crystal	symmetry	system	functional	remark	result
SrSn2	P6/mmm	-	PBEsol+D3(BJ)	doubtful	⟨vF⟩ 6.672 10⁵ m/s
CdHgBr2I2	No. 115	-1% axial strain in the [110] direction	PBE+D3(BJ)	-	lattice parameter along the a axis 4.307 Å; unit-cell edge length c 11.86 Å; D_calc 5.484 g/cc; average nearest-neighbor distance 2.741 Å; minimum first-shell coordination distance d_min of Cd 2.803 Å; maximum first-shell bond length around cadmium 2.803 Å
Ti2MoNiSi4	No. 6	-	MACE-MPA-0 (machine-learned potential)	-	G_VRH 67.01 GPa; modulus of elasticity (Hill average) 173.2 GPa
MgCdZn2O4	No. 156	-	DFT-PBE	-	directional harmonic mean hole mass ⟨1/mh*⟩⁻¹ 0.757 m_e
Zn2Ge3Pb3O8	P4mm	-	HSE06@PBE	-	calculated band-gap energy 1.83 eV
BaSrHfNbO6	No. 47	-	MACE-MPA-0 (machine-learned potential)	-	ΔEf -3.19 eV per atom
Hf2MnCo	No. 139	-	DFT (r2SCAN)	doubtful: the average over energy may be far from the value at the Fermi level itself, and can even change the other way	density of electronic states g(E) within roughly 0.4 eV on either side of the Fermi level 0.498 states/eV per atom
Ti2NbW3Al10	No. 99	-	DFT (LDA)	-	lattice parameter along the a axis 3.820 Å; unit-cell edge length c 16.39 Å; D_calc 7.012 g/cc; average nearest-neighbor distance 2.702 Å; minimum first-shell coordination distance d_min of Ti 2.701 Å; maximum first-shell bond length around titanium 2.788 Å